(001)-oriented AlCu surface (space group C2/m), 13.0 Å thick by GGA-PBE → computed band gap 0.00 eV; vs observed: bulk AlCu (body-centered orthorhombic): band gap = 0 eV (metallic, no gap)